When V$_2$TaTiC$_4$ [P2/c, no. 13] ((100)-plane biaxial strain: +1.5%) is calculated with DFT-LDA, the computed energy band gap is 0.00 eV.